DFT results

formula  system  functional  remark  BE(N 1s) relative to E_vac of the surface prior to adsorption (single-line experimental calibration) [eV]
dehydrated a-SiO2 (strained, exposed Si sites, 1.4 free OH nm⁻²)  N atom (bonded to 2 H and C, and to Si of the surface) of intact adsorbed aniline, adsorbed at an areal density of 0.69/nm²  PBEsol ΔSCF on r²SCAN+rVV10 geometries  its lab check passed, but had no case like this; one small patch, and a learned potential made the glass; the surface is metastable, as it has a lower form  407.57